Computed values

## InSnSb (R3m, rhombohedral), Pt-on-In substitution (site 1 of 2), 1 in 8
rev-vdW-DF2 results
remark: doubtful: it includes the strain energy of another functional's geometry
energy of substitution: 0.1 eV

## Sc2V2GeSi (P4mm), Ga substituting for Ge, 1 in 4
r²SCAN+D3(BJ)-ATM results
energy of substitution: 0.9 eV

## LaYIr2P2O2 (P4mm, tetragonal), S-on-P substitution (site 1 of 2), 1 in 8
r²SCAN+SOC results
energy of substitution: 0.9 eV

## Pt11Al5 (P2/m), Ir substituting for Pt (site 1 of 7), 1 in 22
HSE06 hybrid DFT results
remark: doubtful: it includes the strain energy of another functional's geometry
energy of substitution: 0.8 eV

## Pb3SSeTe (P3m1, trigonal), As-on-Se substitution (site 2 of 2), 1 in 6
PET-OMat-S (machine-learned potential) results
energy of substitution: 1.3 eV

## Tl3TiOF5 (P1, triclinic), Sb-on-Ti substitution, 1 in 4
HSE06 hybrid DFT results
remark: doubtful: two programs disagree under PBEsol
energy of substitution: 7.4 eV

## Rb2PdO2 (Cmc2_1, orthorhombic), Ba-on-Rb substitution (4-fold site), 1 in 12
HSE06 hybrid DFT results
energy of substitution: -0.7 eV

## BeGePAs (Cc, monoclinic), Si-on-P substitution, 1 in 8
GGA-PBEsol results
energy of substitution: 1.5 eV